Computed values

Task: estimate the r2SCAN+rVV10 result for BaAs2P (C2/m).
Answer: volume 26.7 Å³ per atom

Q: What does HSE give for tetragonal SrCaO2 (P4/mmm, #123)?
A: The computed least direct gap is 4.94 eV and the computed band gap with spin-orbit coupling is 4.90 eV.

Task: estimate the r²SCAN result for the (110) face of cubic TiCoBi (F-43m, #216) (without spin polarization).
Answer: ionization potential 4.30 eV

Task: estimate the HSE result for hexagonal potassium antimonide.
Answer: computed least direct gap 0.98 eV and computed band gap with spin-orbit coupling 0.85 eV
In experiments on K3Sb (P63/mmc), the band gap is 1.1 eV (α).

Q: What does r²SCAN give for Zn2OS (I-42d)?
A: The net magnetic moment is 0.00 μB per atom.

Task: estimate the r2SCAN+U result for orthorhombic MgV4O8 (Imm2, #44).
Answer: formation energy -2.52 eV per atom

Task: estimate the r²SCAN result for cubic FeCo3Ga4 (Im-3m, #229).
Answer: volume 11.9 Å³ per atom

Q: What does derived from ABINIT (r2SCAN) and from the RPA on formation and cohesion (on r2SCAN's orbitals) give for hexagonal Sc2NS (P6_3/mmc, #194)?
A: The disagreement between the RPA's formation energy and the functional's is 0.07 eV per atom.

Q: What does HSE06+D3 give for monoclinic Sr2(O2)F2 (C2/m, #12)?
A: The formation energy is -3.10 eV per atom.

Q: What does r²SCAN give for cubic Zr6Co16Ge7 (Fm-3m, #225)?
A: The volume is 13.4 Å³ per atom.

Task: estimate the the relaxation of a second structure type (r2SCAN+rVV10) result for wurtzite MgTe (P63mc).
Answer: computed change of the functional's gap to the rock-salt form -2.18 eV and change of volume to the rock-salt form -22.2 %

Q: What does r²SCAN give for the (111) face of tetragonal Ti3Pd5 (P4/mmm, #123)?
A: The surface energy is 1.79 J/m².